Computed values

At the DFT (PBE) level, Lu5Ni19B6 (P6/mmm) shows a ΔHf of -0.5 eV/atom.
As measured, unstrained Si (Fd-3m) has a smallest direct gap of 3.37 eV (0 K, at Gamma point). According to DFT (PBEsol), hexagonal diamond elemental silicon (-0.5% (10-10) biaxial strain) has a calculated direct band gap of 0.905 eV.
According to DFT-LDA, ZnCdSeTe (P3m1, trigonal) has a ΔHf of -0.3 eV/atom.
According to DFT (PBE), Ni3Ta2ZrSi6 (Immm, orthorhombic) has a volume of 14 Å³/atom.